MACE-MPA-0 (machine-learned potential) predicts that WMo3N4 in P-6m2 (uniaxial [0001] strain of -1.5%) has a strain-induced change in total energy of 5.332 meV atom⁻¹ and a uniaxial tensile stress (negative in compression) of -11.45 GPa.
ADP (force field) gives TaCu in C2/m (remark: doubtful: it relaxed to a cell whose proportions differ from the given one's by over 8%) an average volume per atom of 16.3 A^3/atom.
SevenNet-l3i5 (machine-learned potential) gives Ge2SSe in R-3m (under 1 GPa) an average volume per atom of 21.2 A^3/atom.
PBE+D3 gives Ge2N2O in Cmc2_1 (+2.4% [001] uniaxial strain, lateral dimensions fixed) a theoretical smallest direct gap of 2.538 eV.
PBE predicts that Y2ScBiO6 in R3 has a conduction-band effective mass of 3.00 mₑ.
revPBE gives CdHgSe2 in P-4m2 ((001) biaxial strain, ε = -1%) a strain-induced change in total energy of 0.665 meV atom⁻¹ and a ⟨σ∥⟩ (tension positive) of -0.331 GPa.
LDA predicts that AuCuGa2O4 in P-6m2 (under 3 GPa) has a theoretical band-gap energy of 0.29 eV.
r²SCAN predicts that WGeSi in C2/m ((010) biaxial strain, ε = -2.4%) has a unit-cell edge length a of 12.35 angstrom, a b of 3.314 angstrom, a unit cell dimension c of 8.425 angstrom, a density of 11.45 g/cc, an average nearest-neighbour interatomic distance of 2.563 angstrom and a d_min(Ge–first shell) of 2.566 angstrom.
PBE gives CeMg2Si2-type BaPd2As2 (remark: doubtful: it includes the strain energy of another functional's geometry) a formation enthalpy of -0.75 eV/atom.
PBEsol predicts that AgInS2 (silver indium sulfide) in P3m1 has a formation enthalpy of -0.35 eV/atom.
PBEsol predicts that ZrNbMo2N4 in P2/m has an average volume per atom of 10.5 A^3/atom.
PBE predicts that ZrTiGe2 in Pmmn (under 6 GPa) has a theoretical band-gap energy of 0.00 eV.